vdW-DF3-opt2 run on ordered SrYCuSe0.5S0.5Te2 (Amm2) (remark: doubtful: it includes the strain energy of another functional's geometry) finished: mixing enthalpy with respect to Cmcm SrYCuSeTe2 and Cmcm SrYCuSTe2 = 0.626 meV/atom
DFT (LDA) run on Sc2Zn (I4/mmm), (100) slab, 8.1 Å film finished: density of states N(E) averaged over approximately EF ± 0.2 eV = 1.337 states/eV per atom
DFT (PBEsol) run on Ti2As, (001) film, about 14 Å thick, with Zr for the outermost Ti finished: density of states N(E) averaged over approximately EF ± 0.2 eV = 0.987 states/eV per atom
DFT (r2SCAN) run on Mn5Fe2Ni3 (Cmmm) (remark: doubtful: this method may have relaxed the cell to another structure than the given one) finished: ΔHf = -0.13 eV/atom
optB88-vdW run on SrHfPd2 (P4/mmm), (110) slab, 4.8 Å film (remark: doubtful: it includes the strain energy of another functional's geometry) finished: surface energy per unit area = 1.09 J m-2
MS-B86bl run on PtPdSi (P4/nmm), In(Si) center, 1 in 8 finished: density of states N(E) averaged over approximately EF ± 0.4 eV = 0.148 states/eV per atom
DFT (r2SCAN) run on Au3Cu7 (C2/m), (100) slab, 6.6 Å film finished: mean NN distance = 2.577 angstrom, distance between the top and bottom atomic planes of the slab = 5.179 angstrom, minimum interatomic distance = 2.552 angstrom
hybrid DFT (HSE06) run on CsYCdBr6 (P312), (11-20) surface, 3.6 Å film finished: electron affinity χ = 2.45 eV
DFT (PBEsol) run on Pt2Co3NiCu6 (Cm) finished: ΔHf = 0.05 eV/atom
HSE03 run on Ni2Si (P4/nmm), (100) surface, 11.9 Å film finished: calculated energy gap = 0.00 eV [measured: bulk Ni2Si (Pnma): band gap 0 eV (metallic, no gap)]
r2SCAN+SOC run on Nb3Au (Pm-3n), Ca substituting for Nb, 1 in 24 (remark: doubtful: it includes the strain energy of another functional's geometry) finished: substitution energy = 1.26 eV
hybrid DFT (HSE06) run on V4AuC2S (P-6m2) finished: density of states N(E) averaged over approximately EF ± 0.2 eV = 0.477 states/eV per atom